HSE06 + transition-state theory with r2SCAN prefactors gives amorphous gallium zinc oxide (Ga:Zn = 1:5 in atomic ratio) with interstitial hydrogen (150-atom sample no. 4) (remark: a learned potential made the glass; the activation energy is too high, to judge by measurements) an activation energy of the defect diffusion coefficient, charge +1, 100–400 °C of 1.03 eV and a log10 of the diffusion pre-exponential factor D0 in cm²/s, charge state +1, 100 to 400 °C of -1.5.
r²SCAN gives an In atom (bonded to 6 O; 2.38 Å from the defect) at interstitial H (charge -1; as a hydroxyl; nearest metals Ga at 2.3 Å, In at 2.4 Å, Zn at 2.7 Å, In at 2.7 Å and Zn at 2.8 Å) in a-InGaZnO (In:Ga:Zn = 2:1:2) (remark: not checked against measurements; a learned potential made the glass; it may ionize in a larger cell; metals trap two of the electrons, and in HSE06 such forms are almost never as stable as charge +1; without the cell's charged background, about 0.2 eV higher per unit of positive charge; with the core hole its sign may differ) an initial-state contribution to the In 1s binding energy shift from the average over In atoms in the defect-free film of -0.12 eV and an initial-state ΔBE(In 1s) vs. the same atom without the defect of 0.38 eV.
PBE0-D3(BJ)/SMD//B3LYP-D4 gives the aqueous oxidation of the Ge-H bond of Ge(SiH3)F2-H (a cluster model of SiGe) by H2O2 (3 further explicit waters, etchant at 1 mol/L, multistep oxidation) (remark: this method missed its lab check) a free energy of the pre-reaction complex with respect to the isolated reactants at 25 °C of 22.8 kJ mol⁻¹, a Gibbs free energy change for forming the intermediate adduct from the separated reactants at 25 °C of 40.5 kJ mol⁻¹, a ΔG(TS2) vs. separated reactants (H–O forming, Ge–H and O–O breaking, 25 °C) of 117.4 kJ mol⁻¹ and a G_rel of the product complex (25 °C, reference: infinitely separated reactants) of -358.9 kJ mol⁻¹.
HSE06 gives gold at the hafnium position in HZO (HfZrO4) (Pc) (an ordered alloy, in its lowest form at each charge) (remark: not checked against measurements) a (+/0) donor level above the valence band of 1.34 eV, a pressure coefficient of the (+1/0) charge transition level with respect to the valence band edge of -12 meV/GPa and a pressure coefficient of the energy separation from the (+1/0) level up to the CBM of 23 meV/GPa.